Computed values

According to DFT (PBEsol), Ni3CoSi8 in No. 221 (remark: doubtful) has a DOS within ~0.4 eV of EF of 0.170 states/eV per atom.
At the MS2 level, Hf8C3N3 in No. 12 (C2/m-ordered, unlike-pair fraction 67%) shows a DOS within ~0.4 eV of EF of 0.441 states/eV per atom.